Simulation summary

An O atom (neighbours Ga at 1.88 Å (which has 4 O), Zn at 1.92 Å (3 O), In at 2.06 Å (4 O); 2.83 Å from the defect) at an O vacancy (charge +2; the missing O was bonded to 2 In and 1 Zn; nearest metals In at 2.2 Å, In at 2.3 Å, Zn at 2.5 Å, Zn at 2.9 Å and Ga at 3.5 Å) in amorphous phase of In-Ga-Zn-O with 2:1:2 cation stoichiometry (broadening of 1 eV, energy axis shifted so the ZnO peak matches experiment) was studied in r²SCAN with half a core hole (remark: such values missed their lab check; a learned potential made the glass), where its rising-edge energy at 0.25 Mb in the O K-edge absorption spectrum equals 531.60 eV, its centroid energy of the O K-edge absorption spectrum between 528 and 548 eV equals 538.52 eV, its O K-edge XAS peak position (1st of 2 peaks) equals 537.0 eV and its absorption peak position E_peak at the O K edge (peak 2 of 2) equals 545.4 eV.
Within r²SCAN with a full core hole, an O atom (neighbours Ga at 1.91 Å (which has 4 O), Ga at 1.91 Å (5 O), In at 2.12 Å (6 O), In at 2.58 Å (6 O)) in amorphous In-Ga-O with In:Ga = 1:2 (quenched sample no. 4, free of defects, convolved with a 1 eV broadening function, energies calibrated on the observed peak of ZnO) (remark: such values missed their lab check; a learned potential made the glass) is found to have a rising-edge energy at 0.25 Mb in the O K-edge absorption spectrum of 532.51 eV, a centroid energy of the O K-edge absorption spectrum between 528 and 548 eV of 538.57 eV, an O K-edge XAS peak position (1st of 3 peaks) of 534.4 eV, an absorption peak position E_peak at the O K edge (peak 2 of 3) of 537.4 eV and an energy position of peak 3 of 3 in the O K-edge absorption spectrum of 539.5 eV.
An O atom (neighbours Ga at 1.85 Å (which has 4 O), Ga at 1.87 Å (4 O), In at 2.28 Å (6 O); 2.49 Å from the defect) at an O vacancy (charge 0; the missing O was bonded to 2 Ga and 1 Zn; nearest metals Ga at 1.6 Å, Zn at 1.7 Å, Ga at 2.2 Å, Ga at 2.6 Å and In at 3.3 Å) in amorphous phase of In-Ga-Zn-O with 1:4:1 cation stoichiometry (broadening of 1 eV, energy axis shifted so the ZnO peak matches experiment) was studied in r²SCAN with a full core hole (remark: such values missed their lab check; a learned potential made the glass), where its rising-edge energy at 0.25 Mb in the O K-edge absorption spectrum equals 531.96 eV, its centroid energy of the O K-edge absorption spectrum between 528 and 548 eV equals 538.56 eV, its O K-edge XAS peak position (1st of 3 peaks) equals 534.1 eV, its absorption peak position E_peak at the O K edge (peak 2 of 3) equals 539.4 eV and its energy position of peak 3 of 3 in the O K-edge absorption spectrum equals 542.6 eV.
An O atom (of a hydroxyl; neighbours In at 2.16 Å (which has 6 O), In at 2.25 Å (5 O); H at 0.981 Å; 0.98 Å from the defect) at interstitial H (charge +1; as a hydroxyl; nearest metals In at 2.6 Å, In at 2.6 Å, In at 2.6 Å, In at 2.8 Å and In at 3.4 Å) in amorphous In-Zn oxide (In:Zn = 5:1) (1 eV broadening, energy scale calibrated to ZnO's measured peak) was studied in r²SCAN with a full core hole (remark: such values missed their lab check; a learned potential made the glass), where its rising-edge energy at 0.25 Mb in the O K-edge absorption spectrum equals 532.95 eV, its centroid energy of the O K-edge absorption spectrum between 528 and 548 eV equals 539.17 eV, its O K-edge XAS peak position (1st of 3 peaks) equals 536.1 eV, its absorption peak position E_peak at the O K edge (peak 2 of 3) equals 538.8 eV and its energy position of peak 3 of 3 in the O K-edge absorption spectrum equals 545.3 eV.
Within r²SCAN with a full core hole, an O atom (neighbours Ga at 1.83 Å (which has 5 O), Ga at 1.83 Å (5 O), Ga at 2.04 Å (5 O)) in amorphous In-Ga-O with In:Ga = 1:5 (quenched sample no. 3, free of defects, convolved with a 1 eV broadening function, energies calibrated on the observed peak of ZnO) (remark: such values missed their lab check; a learned potential made the glass) is found to have a rising-edge energy at 0.25 Mb in the O K-edge absorption spectrum of 532.58 eV, a centroid energy of the O K-edge absorption spectrum between 528 and 548 eV of 539.00 eV, an O K-edge XAS peak position (1st of 3 peaks) of 535.0 eV, an absorption peak position E_peak at the O K edge (peak 2 of 3) of 540.4 eV and an energy position of peak 3 of 3 in the O K-edge absorption spectrum of 544.5 eV.
An O atom (neighbours In at 2.10 Å (which has 5 O), In at 2.15 Å (5 O), In at 2.21 Å (5 O), In at 2.52 Å (6 O); 2.56 Å from the defect) at an O vacancy (charge 0; the missing O was bonded to 3 In; nearest metals In at 1.5 Å, In at 2.1 Å, In at 2.5 Å, Zn at 2.8 Å and Zn at 3.3 Å) in amorphous phase of In-Ga-Zn-O with 4:2:3 cation stoichiometry (broadening of 1 eV, energy axis shifted so the ZnO peak matches experiment) was studied in r²SCAN with half a core hole (remark: such values missed their lab check; a learned potential made the glass), where its rising-edge energy at 0.25 Mb in the O K-edge absorption spectrum equals 530.46 eV, its centroid energy of the O K-edge absorption spectrum between 528 and 548 eV equals 538.42 eV, its O K-edge XAS peak position (1st of 4 peaks) equals 533.0 eV, its absorption peak position E_peak at the O K edge (peak 2 of 4) equals 536.8 eV, its energy position of peak 3 of 4 in the O K-edge absorption spectrum equals 540.1 eV and its energy position of peak 4 of 4 in the O K-edge X-ray absorption near-edge structure equals 545.5 eV.
An O atom (neighbours Zn at 1.87 Å (which has 4 O), Ga at 1.87 Å (3 O), Zn at 1.91 Å (4 O); 2.42 Å from the defect) at an O vacancy (charge 0; the missing O was bonded to 1 Ga and 3 Zn; nearest metals Ga at 1.5 Å, Zn at 1.6 Å, Zn at 2.7 Å, Zn at 2.8 Å and Zn at 3.1 Å) in amorphous Ga-Zn-O with Ga:Zn = 1:5 (broadening of 1 eV, energy axis shifted so the ZnO peak matches experiment) was studied in LAK with a full core hole on r²SCAN geometries (remark: such values missed their lab check; a learned potential made the glass), where its rising-edge energy at 0.25 Mb in the O K-edge absorption spectrum equals 531.80 eV, its centroid energy of the O K-edge absorption spectrum between 528 and 548 eV equals 538.88 eV, its O K-edge XAS peak position (1st of 2 peaks) equals 536.2 eV and its absorption peak position E_peak at the O K edge (peak 2 of 2) equals 545.6 eV.
An O atom (neighbours Zn at 1.91 Å (which has 4 O), Zn at 1.96 Å (3 O), Zn at 2.00 Å (4 O), Zn at 2.14 Å (4 O); 2.91 Å from the defect) at an O vacancy (charge +2; the missing O was bonded to 3 Zn; nearest metals Zn at 1.8 Å, Zn at 1.9 Å, Ga at 3.0 Å, Ga at 3.1 Å and Ga at 3.2 Å) in amorphous Ga-Zn-O with Ga:Zn = 1:2 (broadening of 1 eV, energy axis shifted so the ZnO peak matches experiment) was studied in r²SCAN with a full core hole (remark: such values missed their lab check; a learned potential made the glass; includes a lasting rearrangement of the glass), where its rising-edge energy at 0.25 Mb in the O K-edge absorption spectrum equals 531.99 eV, its centroid energy of the O K-edge absorption spectrum between 528 and 548 eV equals 538.66 eV, its O K-edge XAS peak position (1st of 5 peaks) equals 534.3 eV, its absorption peak position E_peak at the O K edge (peak 2 of 5) equals 538.1 eV, its energy position of peak 3 of 5 in the O K-edge absorption spectrum equals 542.0 eV and its energy position of peak 4 of 5 in the O K-edge X-ray absorption near-edge structure equals 544.7 eV.
An O atom (neighbours Zn at 1.84 Å (which has 3 O), Zn at 1.91 Å (4 O), In at 2.02 Å (4 O)) in low-density amorphous InGaZnO4 (4.75 g/cm³) (no defects, quench no. 6, restructured to lower energy, spectral broadening 1 eV, energy calibration based on the experimental peak position of ZnO) was studied in LAK with a full core hole on r²SCAN geometries (remark: such values missed their lab check; a learned potential made the glass), where its rising-edge energy at 0.25 Mb in the O K-edge absorption spectrum equals 531.70 eV, its centroid energy of the O K-edge absorption spectrum between 528 and 548 eV equals 538.33 eV, its O K-edge XAS peak position (1st of 3 peaks) equals 534.0 eV, its absorption peak position E_peak at the O K edge (peak 2 of 3) equals 537.2 eV and its energy position of peak 3 of 3 in the O K-edge absorption spectrum equals 543.6 eV.
An O atom (neighbours Ga at 1.85 Å (which has 4 O), In at 2.19 Å (6 O), In at 2.22 Å (4 O); 3.24 Å from the defect) at an O vacancy (charge 0; the missing O was bonded to 3 In and 1 Zn; nearest metals In at 1.9 Å, Zn at 1.9 Å, In at 2.1 Å, In at 3.2 Å and Zn at 3.5 Å) in amorphous phase of In-Ga-Zn-O with 3:2:1 cation stoichiometry (broadening of 1 eV, energy axis shifted so the ZnO peak matches experiment) was studied in r²SCAN with a full core hole (remark: such values missed their lab check; a learned potential made the glass; it may ionize in a larger cell), where its rising-edge energy at 0.25 Mb in the O K-edge absorption spectrum equals 531.60 eV, its centroid energy of the O K-edge absorption spectrum between 528 and 548 eV equals 538.10 eV, its O K-edge XAS peak position (1st of 3 peaks) equals 533.7 eV, its absorption peak position E_peak at the O K edge (peak 2 of 3) equals 535.6 eV and its energy position of peak 3 of 3 in the O K-edge absorption spectrum equals 544.5 eV.
An O atom (of a hydroxyl; neighbours In at 2.15 Å (which has 6 O), In at 2.24 Å (6 O), In at 2.39 Å (5 O); H at 0.981 Å; 0.98 Å from the defect) at interstitial H (charge +1; as a hydroxyl; nearest metals Ga at 2.6 Å, In at 2.6 Å, Ga at 2.7 Å, In at 2.8 Å and In at 3.0 Å) in amorphous phase of In-Ga-Zn-O with 2:3:1 cation stoichiometry (broadening of 1 eV, energy axis shifted so the ZnO peak matches experiment) was studied in LAK with a full core hole on r²SCAN geometries (remark: such values missed their lab check; a learned potential made the glass), where its rising-edge energy at 0.25 Mb in the O K-edge absorption spectrum equals 533.49 eV, its centroid energy of the O K-edge absorption spectrum between 528 and 548 eV equals 539.31 eV, its O K-edge XAS peak position (1st of 2 peaks) equals 538.2 eV and its absorption peak position E_peak at the O K edge (peak 2 of 2) equals 543.9 eV.
Within r²SCAN with half a core hole, the O atom (of those within 4 Å) whose 1s level changes most at an O vacancy (charge 0) in amorphous Ga-Zn-O with Ga:Zn = 5:1 (remark: such values missed their lab check; a learned potential made the glass; some sites include a lasting rearrangement of the glass) is found to have a ⟨E_onset⟩ of the O K edge (mean of 7 sites coordinated to 3 Ga, σ_abs = 0.25 Mb, broadening 1 eV, aligned to exp. ZnO peak) of 532.62 eV, a mean O K-edge onset energy of the 3 sites coordinated by 3 Ga and 1 Zn (at a cross section of 0.25 Mb, 1 eV broadening, aligned to the experimental ZnO peak) of 532.40 eV, a centre of gravity of the oxygen K-edge absorption spectrum over 528–548 eV, with 1 eV broadening and calibration to the measured peak of ZnO, averaged across 32 sites of 539.12 eV, an O K-edge XANES centroid energy (min. of 32 sites, range 528–548 eV, broadening 1 eV, calibrated to the expt. ZnO peak) of 538.59 eV, a center of gravity of the O K-edge absorption spectrum between 528 and 548 eV (broadened by 1 eV, calibrated against the measured peak of ZnO, highest of 32 sites) of 539.56 eV and a 1σ(E_centroid) for O K-edge XAS over 32 sites of 0.26 eV.
Within LAK with a full core hole on r²SCAN geometries, an O atom (neighbours Ga at 1.85 Å (which has 4 O), In at 2.15 Å (5 O), In at 2.22 Å (6 O), In at 2.23 Å (5 O); 1.47 Å from the defect) at an O vacancy (charge +2; the missing O was bonded to 3 In and 1 Ga; nearest metals In at 2.0 Å, In at 2.1 Å, Ga at 2.3 Å, In at 2.5 Å and Ga at 3.3 Å) in amorphous In-Ga oxide (In:Ga = 1:1) (1 eV broadening, energy scale calibrated to ZnO's measured peak) (remark: such values missed their lab check; a learned potential made the glass) is found to have a rising-edge energy at 0.25 Mb in the O K-edge absorption spectrum of 531.99 eV, a centroid energy of the O K-edge absorption spectrum between 528 and 548 eV of 538.80 eV, an O K-edge XAS peak position (1st of 3 peaks) of 533.7 eV, an absorption peak position E_peak at the O K edge (peak 2 of 3) of 539.3 eV and an energy position of peak 3 of 3 in the O K-edge absorption spectrum of 543.9 eV.
An O atom (neighbours Zn at 2.04 Å (which has 4 O), In at 2.06 Å (4 O), In at 2.13 Å (4 O); 1.87 Å from the defect) at an O vacancy (charge +2; the missing O was bonded to 4 In; nearest metals In at 2.1 Å, In at 2.2 Å, In at 2.4 Å, In at 2.8 Å and Zn at 3.0 Å) in amorphous In-Zn-O with In:Zn = 1:2 (broadening of 1 eV, energy axis shifted so the ZnO peak matches experiment) was studied in r²SCAN with a full core hole (remark: such values missed their lab check; a learned potential made the glass; includes a lasting rearrangement of the glass), where its rising-edge energy at 0.25 Mb in the O K-edge absorption spectrum equals 531.15 eV, its centroid energy of the O K-edge absorption spectrum between 528 and 548 eV equals 538.36 eV, its O K-edge XAS peak position (1st of 3 peaks) equals 532.4 eV, its absorption peak position E_peak at the O K edge (peak 2 of 3) equals 537.0 eV and its energy position of peak 3 of 3 in the O K-edge absorption spectrum equals 545.5 eV.
An O atom (neighbours Zn at 1.94 Å (which has 4 O), Zn at 1.95 Å (4 O), Zn at 2.09 Å (5 O), In at 2.15 Å (5 O)) in amorphous In-Zn-O with In:Zn = 1:5 (quenched sample no. 4, free of defects, convolved with a 1 eV broadening function, energies calibrated on the observed peak of ZnO) was studied in r²SCAN with half a core hole (remark: such values missed their lab check; a learned potential made the glass), where its rising-edge energy at 0.25 Mb in the O K-edge absorption spectrum equals 531.49 eV, its centroid energy of the O K-edge absorption spectrum between 528 and 548 eV equals 538.84 eV, its O K-edge XAS peak position (1st of 3 peaks) equals 534.4 eV, its absorption peak position E_peak at the O K edge (peak 2 of 3) equals 538.5 eV and its energy position of peak 3 of 3 in the O K-edge absorption spectrum equals 542.7 eV.
Within r²SCAN with half a core hole, an O atom (neighbours Zn at 1.95 Å (which has 4 O), In at 2.10 Å (5 O), In at 2.20 Å (5 O), In at 2.37 Å (6 O); 1.8 Å from the defect) at an O vacancy (charge +2; the missing O was bonded to 2 In and 2 Zn; nearest metals Zn at 1.8 Å, Zn at 2.0 Å, In at 2.4 Å, In at 2.4 Å and Ga at 3.1 Å) in amorphous In-Ga-Zn oxide (In:Ga:Zn = 5:1:3) (1 eV broadening, energy scale calibrated to ZnO's measured peak) (remark: such values missed their lab check; a learned potential made the glass; includes a lasting rearrangement of the glass) is found to have a rising-edge energy at 0.25 Mb in the O K-edge absorption spectrum of 531.26 eV, a centroid energy of the O K-edge absorption spectrum between 528 and 548 eV of 538.45 eV, an O K-edge XAS peak position (1st of 3 peaks) of 532.8 eV, an absorption peak position E_peak at the O K edge (peak 2 of 3) of 538.0 eV and an energy position of peak 3 of 3 in the O K-edge absorption spectrum of 545.3 eV.
An O atom (neighbours Zn at 1.88 Å (which has 3 O), In at 2.12 Å (5 O), In at 2.19 Å (5 O); 2.44 Å from the defect) at an O vacancy (charge +2; the missing O was bonded to 1 In and 3 Zn; nearest metals In at 2.1 Å, Zn at 2.3 Å, Zn at 2.5 Å, Zn at 2.8 Å and Ga at 3.4 Å) in amorphous phase of In-Ga-Zn-O with 1:1:2 cation stoichiometry (broadening of 1 eV, energy axis shifted so the ZnO peak matches experiment) was studied in LAK with a full core hole on r²SCAN geometries (remark: such values missed their lab check; a learned potential made the glass), where its rising-edge energy at 0.25 Mb in the O K-edge absorption spectrum equals 530.88 eV, its centroid energy of the O K-edge absorption spectrum between 528 and 548 eV equals 538.14 eV, its O K-edge XAS peak position (1st of 3 peaks) equals 531.9 eV, its absorption peak position E_peak at the O K edge (peak 2 of 3) equals 536.4 eV and its energy position of peak 3 of 3 in the O K-edge absorption spectrum equals 540.2 eV.
An O atom (neighbours Ga at 2.10 Å (which has 5 O), In at 2.13 Å (6 O), In at 2.15 Å (6 O), In at 2.22 Å (6 O)) in amorphous In-Ga-O with In:Ga = 2:1 (quenched sample no. 5, free of defects, convolved with a 1 eV broadening function, energies calibrated on the observed peak of ZnO) was studied in r²SCAN with a full core hole (remark: such values missed their lab check; a learned potential made the glass), where its rising-edge energy at 0.25 Mb in the O K-edge absorption spectrum equals 531.95 eV, its centroid energy of the O K-edge absorption spectrum between 528 and 548 eV equals 538.44 eV, its O K-edge XAS peak position (1st of 3 peaks) equals 533.8 eV, its absorption peak position E_peak at the O K edge (peak 2 of 3) equals 536.6 eV and its energy position of peak 3 of 3 in the O K-edge absorption spectrum equals 539.2 eV.
Within r²SCAN with a full core hole, an O atom (of a hydroxyl; neighbours Ga at 1.98 Å (which has 4 O), Zn at 2.05 Å (4 O), In at 2.23 Å (6 O); H at 1.023 Å; 1.02 Å from the defect) at interstitial H (charge +1; as a hydroxyl; nearest metals Zn at 2.4 Å, Ga at 2.5 Å, In at 2.6 Å, In at 2.8 Å and In at 2.9 Å) in amorphous In-Ga-Zn oxide (In:Ga:Zn = 4:1:1) (1 eV broadening, energy scale calibrated to ZnO's measured peak) (remark: such values missed their lab check; a learned potential made the glass) is found to have a rising-edge energy at 0.25 Mb in the O K-edge absorption spectrum of 533.88 eV, a centroid energy of the O K-edge absorption spectrum between 528 and 548 eV of 539.64 eV, an O K-edge XAS peak position (1st of 3 peaks) of 536.0 eV, an absorption peak position E_peak at the O K edge (peak 2 of 3) of 537.9 eV and an energy position of peak 3 of 3 in the O K-edge absorption spectrum of 539.7 eV.
Within r²SCAN with a full core hole, an O atom (neighbours Ga at 1.85 Å (which has 4 O), Ga at 1.87 Å (4 O), Ga at 2.20 Å (5 O), Zn at 2.28 Å (6 O)) in amorphous Ga-Zn-O with Ga:Zn = 2:1 (quenched sample no. 1, free of defects, convolved with a 1 eV broadening function, energies calibrated on the observed peak of ZnO) (remark: such values missed their lab check; a learned potential made the glass) is found to have a rising-edge energy at 0.25 Mb in the O K-edge absorption spectrum of 532.68 eV, a centroid energy of the O K-edge absorption spectrum between 528 and 548 eV of 538.65 eV and a photon energy hν of the single maximum in the O K-edge photoabsorption cross-section of 534.8 eV.
Within r²SCAN with half a core hole, an O atom (neighbours Ga at 1.88 Å (which has 3 O), In at 2.07 Å (5 O), In at 2.10 Å (6 O); 2.94 Å from the defect) at an O vacancy (charge 0; the missing O was bonded to 2 In, 1 Ga and 1 Zn; nearest metals Ga at 1.4 Å, In at 2.0 Å, In at 2.2 Å, Zn at 2.6 Å and Ga at 3.2 Å) in amorphous phase of In-Ga-Zn-O with 3:1:1 cation stoichiometry (broadening of 1 eV, energy axis shifted so the ZnO peak matches experiment) (remark: such values missed their lab check; a learned potential made the glass; it may ionize in a larger cell) is found to have a rising-edge energy at 0.25 Mb in the O K-edge absorption spectrum of 531.18 eV, a centroid energy of the O K-edge absorption spectrum between 528 and 548 eV of 538.83 eV, an O K-edge XAS peak position (1st of 2 peaks) of 532.8 eV and an absorption peak position E_peak at the O K edge (peak 2 of 2) of 539.1 eV.
Within r²SCAN with half a core hole, an O atom (neighbours In at 2.06 Å (which has 5 O), In at 2.12 Å (6 O), In at 2.35 Å (6 O)) in amorphous-phase In2O3 (quenched sample no. 5, free of defects, convolved with a 1 eV broadening function, energies calibrated on the observed peak of ZnO) (remark: such values missed their lab check; a learned potential made the glass) is found to have a rising-edge energy at 0.25 Mb in the O K-edge absorption spectrum of 530.36 eV, a centroid energy of the O K-edge absorption spectrum between 528 and 548 eV of 538.36 eV, an O K-edge XAS peak position (1st of 3 peaks) of 532.3 eV, an absorption peak position E_peak at the O K edge (peak 2 of 3) of 535.5 eV and an energy position of peak 3 of 3 in the O K-edge absorption spectrum of 538.9 eV.